Within r2SCAN meta-GGA, Li2MnO2 [I2_12_12_1, No. 24] is found to have a largest atomic magnetic moment of 3.75 μB, a Js of 0.00 T and an energy gain of the FM state over the most stable alternative spin configuration of -276.7 meV per magnetic atom.
K2Be3O3S [P321] was studied in r²SCAN+rVV10, where its theoretical smallest direct band-gap energy Eg,dir equals 1.46 eV.
Na3Lu4AuO8 [R-3m, No. 166] was studied in r2SCAN meta-GGA, where its electronic part of the relative permittivity at the r²SCAN level equals 3.98.
FeGe2AsO8 [Immm] was studied in r²SCAN+U, where its largest atomic magnetic moment equals 3.98 μB, its Js equals 0.00 T and its energy gain of the FM state over the most stable alternative spin configuration equals -24 meV per magnetic atom.
Na2FeTeO6 [C2, No. 5] was studied in r²SCAN+U, where its magnetization M equals 0.30 μB per atom.
Within r2SCAN meta-GGA, B2O3 [Pc, No. 7] is found to have a density of 1.92 g/cm3, a decomposition energy ΔEd (compound minus competing phases) of 27 meV per atom and an E_coh of 6.70 eV per atom. When B2O3 (amorphous, vitreous) is measured, the density is 1.844 g/cm³ (298 K). When B2O3 (phase not stated) is measured, the cohesive energy is 6.467 eV per atom (heats of formation).
AgErS2 [I4_1md, No. 109] was studied in HSE06 hybrid DFT (remark: 4f levels left out), where its theoretical smallest direct band-gap energy Eg,dir equals 3.16 eV.
Ta3Fe2SiC3 [P4/mmm] was studied in r2SCAN meta-GGA, where its density equals 11.63 g/cm3, its decomposition energy ΔEd (compound minus competing phases) equals 53 meV per atom, its E_coh equals 7.23 eV per atom and its N(EF) equals 0.23 per eV per atom.
SrMnFe4O8 [P-31m] was studied in r²SCAN+U, where its density equals 4.59 g/cm3 and its decomposition energy ΔEd (compound minus competing phases) equals 51 meV per atom.
TlLaBr6 [F222, No. 22] was studied in r²SCAN+rVV10, where its density equals 3.45 g/cm3, its decomposition energy ΔEd (compound minus competing phases) equals 124 meV per atom and its E_coh equals 3.25 eV per atom.
CaPt6B4 [P-3m1, No. 164] (without spin polarization) was studied in r2SCAN meta-GGA, where its average volume per atom equals 15.5 Å³ per atom.
La2CuTcO6 [P2_1/c, No. 14] was studied in r²SCAN+rVV10, where its magnetization M equals 0.00 μB per atom.